crystal & symmetry & theory & result \\
\hline
BI$_{3}$ & P6$_{3}$/m, No. 176 & r2SCAN + SOC & valence spin splitting 0.00 meV; valence spin splitting coefficient α 0.00 eV Å; conduction spin splitting 0.00 meV; conduction spin splitting coefficient α 0.00 eV Å \\
La$_{5}$Y$_{2}$Mg & Fmm2, No. 42 & r²SCAN & magnetisation 0.031 T; spin polarisation at Fermi level 3 % \\